Simulation summary

compound & symmetry & case & method & remark & γ_surf [J/m²] \\
\hline
AlBiS2 & R-3m & (11-20) surface, 8.7 Å film & HSE06 & doubtful: it includes the strain energy of another functional's geometry & 0.50 \\
Ca3Cu2O5 & Immm & (010) surface, 5.7 Å film & r²SCAN+D4 & - & 1.44 \\
LaYPS & R3m & (11-20) surface, 10.1 Å film & HSE06 & doubtful: it includes the strain energy of another functional's geometry & 1.25 \\
monoclinic C6Nb2Sc3Ta(010) slab & C2/m, monoclinic & 4.8-Å-thick slab & vdW-DF2 & doubtful: it includes the strain energy of another functional's geometry & 2.85 \\
hexagonal BaMg3(10-11) slab & P63/mmc, hexagonal & 8.2-Å-thick slab & r²SCAN+rVV10 & doubtful: the cell, or its vacuum, may be too small for this result & 0.49 \\
TaTi2Si3 & P2/m & (100) surface, 8.4 Å film & HSE06 & doubtful: it includes the strain energy of another functional's geometry & 1.98 \\
trigonal F6NiSn2(10-10) slab & P-3, trigonal & 15.2-Å-thick slab & r²SCAN & - & 0.05 \\
monoclinic FeNi4(100) slab & C2/m, monoclinic & 10.7-Å-thick slab & PET-OMat-S (machine-learned potential) & - & 2.43 \\